Calculated properties

According to DFT-r2SCAN, ZrScN (P3m1) has a mean atomic volume of 16.2 Å³/atom.
According to DFT-r2SCAN, Nb₃LiO₈ (P2₁/c) has a lithium electric field gradient (V_zz) of 0.034 ×10²¹ V/m², a η_Q(Li) of 0.74, a size of the Li NMR quadrupolar coupling C_Q of 0.033 MHz and a highest-frequency Li NQR line of 0.018 MHz.
According to r2SCAN+rVV10, YPm₂K₃Se₆ (C2/m) has a hole effective mass along [010] of 0.53 mₑ, an effective hole mass parallel to a of 0.53 mₑ and a hole effective mass m_h* normal to the (001) plane of 2.8 mₑ.
At the DFT-r2SCAN level, TaSr₅N₄F₂ (Amm2) shows a ⟨V_Bader⟩(Sr) of 19.2 Å^3, a ⟨V_Bader⟩(Ta) of 12.9 Å^3, a ⟨V_Bader⟩(N) of 20.0 Å^3 and a ⟨V_Bader⟩(F) of 15.4 Å^3.
According to DFT-r2SCAN, PtZnLa₂O₆ (P2₁/c) has a CBM effective mass of 1.20 mₑ.
According to r2SCAN+U, MnZrO4 (P2/c) has a mean Bader effective charge Q_B of Mn of 2.03 e, a mean Bader effective charge Q_B of Zr of 2.70 e and a mean Bader effective charge Q_B of O of -1.18 e.
According to DFT-r2SCAN, MnRh2Ir8 (C2/m) has a mean atomic volume of 14.0 Å³/atom.
At the r2SCAN+rVV10 level, CHKN₂ (P2₁2₁2₁) shows a CBM effective mass of 0.64 mₑ.